DFT results

orthorhombic intermetallic Pd<sub>3</sub>Al (Cmmm, no. 65)
functional: r2SCAN
E<sub>f</sub>: -0.57 eV per atom

rhombohedral intermetallic Fe<sub>2</sub>CoPd<sub>3</sub>Ni<sub>2</sub> (R3m, no. 160), pressure: 6 GPa
functional: EAM (force field)
volume: 12.3 Å^3/atom

rhombohedral W<sub>2</sub>ZnLa<sub>2</sub>Pb<sub>2</sub>O<sub>12</sub> (R-3, no. 148)
functional: OFR2
harmonic mean of the directional hole effective masses: 1.427 m₀

zirconium(IV) oxide, sheet
functional: HSE06
electron affinity (EA): 2.76 eV

Sr2GeO4 (I4/mmm)
functional: B3PW91
calculated bandgap: 4.81 eV

double perovskite SmNaCs<sub>2</sub>Cl<sub>6</sub>
functional: r²SCAN-L
volume: 31.0 Å^3/atom

tetragonal intermetallic Ti<sub>5</sub>MoCu<sub>4</sub> (P4/mmm, no. 123), at the lattice parameters of Ti<sub>5</sub>MoRu<sub>4</sub>
functional: r2SCAN
net magnetization: 0.33 μ_B/atom

trigonal intermetallic IrCu<sub>4</sub>Ag (P3m1, no. 156), +3% [11-20] uniaxial strain, lateral dimensions fixed
functional: r2SCAN
strain energy per atom: 8.654 meV per atom
σ (uniaxial, tension positive): 6.837 GPa